Simulation summary

crystal  symmetry  functional  result
Ba12Sr3Ca  P4/mmm  r²SCAN  total magnetic moment per atom 0.1 μB per atom
WMo3  P4/mmm  r²SCAN  principal component of the electric field gradient at the tungsten site -1.63 ×10²¹ V/m²; asymmetry parameter η of the W EFG tensor 0.00
K3Y(BO3)2  P-3m1  r²SCAN  hole effective mass in the ab plane 1.4 m_0
C8H12N2O3  P2_1  r2SCAN+rVV10  m*_DOS (electrons) 1.6 m_0; NC (300 K) 4.9e+19 cm⁻³; E_CB2 − E_CB1 0.12 eV; mh* 4.1 m_0; hole density-of-states effective mass 5.7 m_0; VB effective density of states at 300 K 3.4e+20 cm⁻³